Simulation summary

## SbAs3Te6(10-3) (space group P2_1/m)
r2SCAN+D4 results
surface energy γ: 0.2 J/m2

## orthorhombic Ba2SiO4 (space group Pnma)
BSE on r2SCAN results
oxygen K-edge XANES linear dichroic signal: 1.70 Mb
Bethe-Salpeter exciton binding energy Eb of the first O 1s absorption peak: 0.7 eV

## Nb2TiZnO8 (space group C2/c), gap: G0W0
the Bethe-Salpeter equation (on r2SCAN's bands) results
lowest singlet exciton binding energy from the Bethe–Salpeter equation: 0.634 eV
energy of the first bright exciton relative to the lowest singlet exciton: 85 meV
energy spacing from the lowest singlet exciton (S1) to the first nondark one: 42 meV
total oscillator strength of the lowest bright exciton: 0.23 per nm³
first bright exciton's oscillator strength in its most strongly absorbed polarisation: 0.7 per nm³
ΔEST: 72.8 meV

## ordered In0.875Al0.125P(311) (space group F-43m)
r2SCAN+rVV10 results
surface energy γ: 1.1 J/m2